amorphous SiO2 slab with an areal density of 4.1 OH per nm², etch step (*O)2SiF2 + HF(g) → (*O)SiF3 + *OH (HF breaking the Si-O back bond, with a neighbouring group of the surface as the proton's relay; once the site has reacted with 1 HF), initial bond lengths at one Si site: Si–F 1.57 and 1.58 Å, Si–O 1.59 and 1.61 Å, cell area 1.45 nm² by transition-state theory on ωB97M-V//r2SCAN+rVV10 with a CCSD(T) cluster correction (remark: r2SCAN+rVV10 missed its lab check on barriers; a lower path may exist; one patch of a glass that a learned potential made; one site of one small amorphous model; the surface is metastable, as it has a lower form) => log10 of the rate of crossing the barrier in s⁻¹ (from the gas at 1 Torr, per free site, 25 °C) -24.6, log10 of the rate of crossing the barrier in s⁻¹ (from the gas at 1 Torr, per free site, 250 °C) -12.8, log10 of the rate of crossing the barrier in s⁻¹ (from the gas at 1 Torr, per free site, 600 °C) -6.5, log10 of the rate constant of crossing the barrier in s⁻¹ (from the adsorbed state, 25 °C) -23.6, log10 of the rate constant of crossing the barrier in s⁻¹ (from the adsorbed state, 250 °C) -8.0, log10 of the rate constant of crossing the barrier in s⁻¹ (from the adsorbed state, 600 °C) 0.3